Calculated properties

At the MACE-MPA-0 (machine-learned potential) level, AlS$_{2}$Sn (11$\bar{2}$0) in #166 (d$_{slab}$ = 3.5 Å) shows a surface energy of 0.20 J/m².
At the rVV10 level, CuHf$_{3}$ (110) in #123 (d$_{slab}$ = 8.8 Å) (remark: doubtful: it includes the strain energy of another functional's geometry) shows a surface energy of 1.96 J/m².
According to rVV10, BrH$_{3}$O in #160 has a computed band gap of 3.92 eV.
According to HSE06 hybrid DFT, HoNi2B2C in I4/mmm has a computed band gap of 0.00 eV. Experimentally, it has a band gap of 0 eV (a metal, no gap).
According to DFT-LDA, Y substituting for Pd in VPd3 in Pm-3m (1 in 24) (remark: doubtful) has a total magnetization of the cell of 12.46 μB.
At the rVV10 level, ZnMoO4 in C2/c shows a bulk modulus B of 60 GPa.
At the DFT (PBEsol) level, the (110) surface of TiTaMoIr in F-43m (8.9 Å film) shows a work function Φ of 4.70 eV.
At the HSE06 hybrid DFT level, Bi substituting for Sr in SrCa3O4 in Pm-3m (1 in 4) shows a computed largest energy gap near the Fermi level of 3.728 eV and a computed gap between the highest occupied and lowest unoccupied levels of 0.000 eV.